## ordered CsAuI$_{0.75}$Br$_{2.25}$ in No. 38
PET-MAD-S 1.6 (machine-learned potential) results
S-wave velocity of the polycrystalline material: 0.983 km s⁻¹
elastic Debye temperature θ$_{D}$: 99.01 K

## NbWMo$_{2}$C$_{2}$ in No. 4, neutral H interstitial, 24-atom host supercell
vdW-DF-C09 results
density of electronic states g(E) within roughly 0.4 eV on either side of the Fermi level: 0.488 states/eV per atom

## Cu3Zn in C2/m, neutral Cu vacancy (site 2 of 3), 32-atom cell
vdW-DF-C09 results
density of electronic states g(E) within roughly 0.4 eV on either side of the Fermi level: 0.262 states/eV per atom

## Cs2NbSeCl5 in I4mm, Te substituting for Se, 1 in 4
DFT-r2SCAN results
theoretical largest E$_{g}$ near the Fermi energy: 1.554 eV
theoretical energy of the lowest unoccupied state relative to the highest occupied state: 1.554 eV

## La$_{4}$MgIn$_{3}$ in No. 166
DFT-r2SCAN results
density of electronic states g(E) within roughly 0.4 eV on either side of the Fermi level: 0.725 states/eV per atom

## CaBiS$_{2}$Br(110) slab in No. 12, 7.7 Å thick layer
HSE12s results
theoretical direct band gap: 3.052 eV

## TiMo$_{3}$S$_{6}$Se$_{2}$ in No. 6, neutral Mo vacancy (site 3 of 3), 24-atom host supercell
HSEsol results
remark: doubtful: the cell, or its vacuum, may be too small for this result
density of electronic states g(E) within roughly 0.4 eV on either side of the Fermi level: 0.296 states/eV per atom

## Rh$_{2}$CuSi in No. 123
DFT-r2SCAN results
unit cell dimension a: 2.876 Å
length of lattice vector c: 6.096 Å

## Sr$_{2}$Ir$_{2}$CuSi$_{3}$(010) slab in No. 38, 8.4 Å thick layer
DFT-HSE06 results
theoretical energy gap: 0.00 eV

## CoAuSn$_{4}$ in No. 166
SevenNet-0 (machine-learned potential) results
bulk modulus: 72 GPa

## In$_{2}$Ga$_{5}$P$_{7}$ in No. 8
DFT-HSE06 results
theoretical largest E$_{g}$ near the Fermi energy: 2.197 eV
theoretical energy of the lowest unoccupied state relative to the highest occupied state: 2.197 eV

## Zr$_{3}$Ta$_{2}$AlC$_{2}$(11$\bar{2}$0) slab in No. 156, 6.3 Å thick layer
DFT-PBEsol results
density of electronic states g(E) within roughly 0.2 eV on either side of the Fermi level: 0.746 states/eV per atom

## YHfSb, film with its surfaces parallel to the (100) planes, slab thickness of about 8 Å, indexed in the ordered cell, Y atoms nearest the surface replaced with Gd
DFT-PBEsol results
density of electronic states g(E) within roughly 0.2 eV on either side of the Fermi level: 1.378 states/eV per atom
spin polarization near E$_{F}$: -32.90 %
maximum spin magnetic moment on a single atom: 7.149 μ_B

## Ti$_{2}$VIr$_{2}$CoAl$_{2}$ in No. 115, Zn-on-Al substitution, sublattice concentration 1/8
DFT-PBEsol results
density of electronic states g(E) within roughly 0.4 eV on either side of the Fermi level: 0.497 states/eV per atom
spin polarization near E$_{F}$: -16.28 %
total spin magnetic moment of the cell: 13.81 μ_B
maximum spin magnetic moment on a single atom: 1.936 μ_B

## TaRuRhGa(100) slab in No. 119, 4.1 Å thick layer
AM05 results
electron work function: 4.28 eV

## YInO3 in P63cm, Bi substituting for In, 1 in 6
DFT-PBEsol results
ΔE$_{sub}$: 1.65 eV

## SrCuGa$_{2}$Al(100) slab in No. 119, 6.3 Å thick layer
DFT-HSE06 results
electron work function: 3.49 eV

## Mg$_{6}$Pt$_{5}$Ag, film with its surfaces parallel to the (001) planes, t$_{film}$ ≈ 14 Å, surface ∥ parent {101}_tet, Cd replacing the outermost Mg
DFT-HSE06 results
theoretical energy gap: 0.00 eV

## Rh3Cu5 in R-3m, neutral Rh-on-Cu antisite (site 3 of 3), 32-atom cell
DFT-PBEsol results
density of electronic states g(E) within roughly 0.4 eV on either side of the Fermi level: 1.013 states/eV per atom

## ScIrGa(001) slab in No. 62, 3.7 Å thick layer
DFT-r2SCAN results
average nearest-neighbor distance ⟨d$_{NN}$⟩: 2.549 Å
geometric slab thickness excluding atomic radii: 3.737 Å
min. internuclear distance: 2.453 Å

## MnNiFe$_{6}$Co$_{6}$ in No. 38
DFT-PBEsol results
Ni–neighbour distance averaged over the 8 closest atoms: 2.445 Å

## IrB in No. 63
MACE-MPA-0 (machine-learned potential) results
E$_{f}$: -0.20 eV/atom

## ordered Hf$_{0.5}$Ti$_{0.5}$PtSe$_{3}$Te in No. 1
r2SCAN+D3(BJ) results
remark: doubtful: the average over energy may be far from the value at the Fermi level itself, and can even change the other way
density of electronic states g(E) within roughly 0.4 eV on either side of the Fermi level: 0.230 states/eV per atom

## MgVCo2 in P4/mmm, (110) surface, 4.0 Å film
r2SCAN+rVV10 results
remark: doubtful
net magnetic moment μ: 0.26 Bohr magnetons per atom